Simulation summary

Calculations on rhombohedral ordered RuTe₁.₂₅Se₀.₇₅ [No. 146] with PBE0 (remark: doubtful: it includes the strain energy of another functional's geometry) yield a mixing energy relative to RuTe₂ and RuSe₂ in the Pa-3 structure of 26.32 meV atom⁻¹.